First-principles data

[r²SCAN+rVV10] trigonal Se (space group P3121), +3.38% shear strain between [0001] and [1-100]: strain energy per atom = 2.266 meV/atom, shear stress τ = 0.808 GPa
[PET-OMat-S (machine-learned potential)] MgTlBiCl6 (space group P312), +2.4% biaxial strain in the (11-20) plane, other dimensions held: strain energy per atom = 3.713 meV/atom, mean biaxial stress (tension positive) = 0.727 GPa